Computed values

Calculations on triclinic C10H5ClO3 (P-1) with r2SCAN+rVV10 yield a C 2p PDOS per atom integrated over occupied states of 2.6, an occupied C 2p band center relative to the valence band maximum of -5.31 eV, a H 1s PDOS per atom integrated over occupied states of 0.7, an occupied H 1s band center relative to the valence band maximum of -5.99 eV, an O 2p PDOS per atom integrated over occupied states of 4.3 and an occupied O 2p band center relative to the valence band maximum of -3.94 eV.
With r²SCAN, we obtain for La3CO2 (Fddd) a La 5d PDOS per atom integrated over occupied states of 1.6, a La 5d-band center vs. EF (occupied states) of -2.76 eV, a La 4f PDOS per atom integrated over occupied states of 0.2, a La 4f-band center vs. EF (occupied states) of -2.64 eV, a C 2p PDOS per atom integrated over occupied states of 3.1 and a C 2p-band center vs. EF (occupied states) of -1.48 eV.